RbAg2VSe3S (space group #1) | G0W0 with spin-orbit coupling | calculated band gap: 1.8 eV
delta-Ga2O3 | HSE06 | calculated min. direct gap: 4.44 eV | calculated band gap in the presence of spin-orbit coupling: 4.32 eV [observed: Ga2O3 (C2/m): band gap = 4.9 eV (direct); Ga2O3 (β, C2/m): smallest direct gap = 4.9 eV (ARPES)]
Ruddlesden-Popper Sr2SnO4 (space group #139) | r2SCAN | volume per atom: 15 Å3/atom
Ti2Al3(11-2) (space group #12) | PBEsol | surface energy γ: 1.6 J/m2
MoSeS(0001) (space group #164) | HSE06, as a correction to r2SCAN+rVV10 (remark: edges about 0.7 eV deeper on a face of like energy) | ionisation energy calculated with HSE06: 4.97 eV | EA (HSE06, most stable surface): 3.75 eV
SmZnAsO (space group #166) | r2SCAN | E_form: -2.0 eV per atom
Fe2WAl (space group #225) | PBEsol | maximum local magnetic moment: 0.90 μ_B | magnetization: 0.00 T | absolute spin polarisation at the Fermi level: 0.00 % | FM stabilisation energy against the most favourable competing order: -25 meV per magnetic atom
Be3ZnPo4 (space group #156) | r2SCAN+rVV10 | volume per atom: 26 Å3/atom
ZnMo2O4 (space group #227) | HSE06 | net magnetic moment μ: 0.0 Bohr magnetons per atom
MgZrCl6 (space group P-31c) | r2SCAN+U, scaled to measurement | Mn²⁺ emission energy (r2SCAN+U): 1.88 eV
hexagonal La2O2S | HSE06 | calculated min. direct gap: 4.45 eV | calculated band gap in the presence of spin-orbit coupling: 4.08 eV
BaCoGa6 (space group #123) | PBEsol | G: 38 GPa | E-modulus: 98 GPa
Heusler Co2MnSb (space group #225) | r2SCAN | volumetric mass density: 9.18 g cm⁻³ | energy above the convex hull of competing phases: -22 meV/atom | atomisation energy per atom: 3.97 eV per atom | electronic DOS g(E_F): 0.20 per eV per atom
TiNbB2 (space group #63) | r2SCAN | bulk modulus: 215 GPa
NiHf6Te8(11-23) (space group #148), spin-restricted | r2SCAN | workfunction: 4.1 eV
L21 ScCo2Si(110) | r2SCAN | workfunction: 3.8 eV
Tl2CaSe2 (space group P-3m1) | HSE06 | calculated min. direct gap: 1.81 eV | calculated band gap in the presence of spin-orbit coupling: 1.13 eV
Cu4SeS5 (space group #59) | a learned potential, on a structure that the potential relaxed and DFT didn't | volume after relaxation with a machine-learning interatomic potential instead of DFT: 17.39 Å3/atom | MLIP formation energy (MLIP-relaxed structure, no DFT relaxation): -0.080 eV per atom | ΔE_MLIP vs. competing phases (MLIP-relaxed, not DFT-relaxed): 124 meV/atom
PrOsSi (space group #62) | r2SCAN | G: 54 GPa | E-modulus: 143 GPa
LiBiZn7Sn3O16 (space group #3) | r2SCAN | bulk modulus: 149 GPa
InSbF6 (space group #148) | r2SCAN+rVV10 | bulk modulus: 25 GPa
α-NaAlO2 | a fit to the RPA's screening (on r2SCAN's bands) | screening parameter μ: 1.45 Å⁻¹
orthorhombic NiGe (space group Pnma), interstitial C | r2SCAN-L | M_tot(host cell + one C atom) − M_tot(host cell): 0.00 μ_B
SnB3O6 (space group #205) | PBEsol | volume per atom: 15 Å3/atom
Hg5Cd31Te28Se8 (space group #115) | r2SCAN+rVV10 | net magnetic moment μ: 0.0 Bohr magnetons per atom
NaCaPd6 (space group P4/mmm) | r2SCAN | E_form: -0.3 eV per atom
Ga2SeS (space group #150) | optB86b-vdW | interlayer sliding barrier: 0.33 meV Å⁻² | interlayer slip barrier (harder-to-shear interface if there are two): 0.41 meV Å⁻²
Ti2AlSi3(001) (space group #38) | r2SCAN | surface energy γ: 1.6 J/m2
BaSrTi2O6 (space group Fm-3m) | r2SCAN | volume per atom: 12 Å3/atom
SrPtSi (space group P213) | r2SCAN | volume per atom: 23 Å3/atom
calcite-type ScBO3 (space group #167) | HSE06 | calculated band gap: 6.3 eV
Na3Li3Cr2F12 garnet | r2SCAN+U | bulk modulus: 50 GPa